Computed values

crystal  symmetry  system  method  result
(110) Mn₄FeNi₅ surface  C2/m, #12  7.7 Å film  DFT-PBEsol  WF 4.33 eV
(001) Sr₄Au₂N surface  I4/mmm, #139  15.7 Å film  DFT-r2SCAN  surface energy 0.42 J m-2
Cd₄Zn₄Se₇Te  P3m1, #156  Ag incorporated on the Cd sublattice (site 3 of 4), 1 in 12  WC  calculated E_gap (HOMO-LUMO) 0.000 eV
Hf4SnC2Se  P-6m2  (11-20) surface, 8.4 Å film  DFT-HSE06  density of states within about 0.2 eV of the Fermi energy 0.341 states/eV per atom